Calculated properties

niobium mononitride (NbN) in Fm-3m, in shear on (001) along [100], other stresses relaxed by DFT-PBEsol (remark: not checked against measurements; in r2SCAN the structure is unstable, or nearly so, even before it's strained; earlier instabilities weren't tested) => γ_eng at τ_peak 11.4 %